Computed values

Calculations on an In atom (bonded to 5 O at 2.05 to 2.29 Å) in amorphous In-Zn oxide (In:Zn = 5:1) (defect-free, quenched sample 3) with DFT (r2SCAN) (remark: such values missed their lab check, which had only other elements; a learned potential made the glass) yield a ¹¹⁵In NQCC (C_Q) of -163 MHz and an electric-field-gradient (EFG) asymmetry η of 0.62. Calculations on an In atom (bonded to 5 O; 2.46 Å from the defect) at an O vacancy (charge 0; the missing O was bonded to 3 In and 1 Ga; nearest metals Ga at 1.5 Å, In at 2.0 Å, In at 2.4 Å, In at 2.5 Å and Ga at 3.5 Å) in amorphous In-Ga-O with In:Ga = 1:1 with LAK on r²SCAN geometries (remark: such values missed their lab check, which had only other elements; a learned potential made the glass) yield a ¹¹⁵In NQCC (C_Q) of -320 MHz.